Calculated properties

Task: estimate the r2SCAN result for monoclinic HfZrAl3 (space group #5) (4:4 superlattice).
Answer: mean Zr–neighbor distance (13 nearest neighbors) 3.086 Å and mean Hf–neighbor distance (13 nearest neighbors) 3.077 Å